Calculated properties

gaseous Hf(NMe2)3(NSi2H6), name: tris(dimethylamido)(disilylamido)hafnium / ωB97X-D3(BJ) / zero point energy (ZPE) 8.252 eV
gaseous Hf(SiCl3)(NMe2)3, name: tris(dimethylamido)(trichlorosilyl)hafnium / ωB97X-D3(BJ) / zero point energy (ZPE) 6.880 eV
gaseous Mn(NH2)(CO)3⁻, doublet, anion of: amidotricarbonylmanganese / ωB97X-D3(BJ) / zero point energy (ZPE) 1.346 eV
gaseous Cr(CO)4(SMe2), name: tetracarbonyl(dimethyl sulfide)chromium / ωB97X-D3(BJ) / zero point energy (ZPE) 3.073 eV
gaseous BCl2(NC4H8)⁻, doublet, anion of: dichloro(pyrrolidino)borane / ωB97X-D3(BJ) (remark: the ion is at best metastable) / zero point energy (ZPE) 3.407 eV
gaseous NbCl5(NHMe2)⁺, doublet, in loosely held pieces, cation of: pentachloro(dimethylamine)niobium / ωB97X-D3(BJ) / zero point energy (ZPE) 2.678 eV
gaseous VPhCl3⁻, triplet, anion of: trichloro(phenyl)vanadium / ωB97X-D3(BJ) / zero point energy (ZPE) 2.558 eV